Within HSE, Al substituting for Hg (site 2 of 2) in Hg2SiS4 [I-4] (1 in 10) (remark: doubtful: it includes the strain energy of another functional's geometry) is found to have a substitution energy of -0.81 eV. Within mBEEF, a rhodium atom occupying a germanium lattice site (Rh_{Ge}) (site 1 of 3) in Ca1 Ge2 O5 [P-1, #2] (1 in 8) (remark: doubtful: it includes the strain energy of another functional's geometry) is found to have a substitution energy of 2.93 eV. Within r²SCAN, a cadmium atom occupying an aluminum lattice site (Cd_{Al}) (site 1 of 2) in Al1 Ga2 P3 [Pm, #6] (1 in 4) is found to have a substitution energy of 2.20 eV. A calcium atom occupying an iridium lattice site (Ca_{Ir}) in Ir3 Mo1 [P6_3/mmc, #194] (1 in 18) was studied in r²SCAN, where its substitution energy equals 2.70 eV.